DFT (PBE) gives CdTl2SnSb4 in Cm (remark: doubtful) a near-Fermi-level density of states (DOS, window half-width ≈ 0.2 eV) of 0.087 states/eV per atom.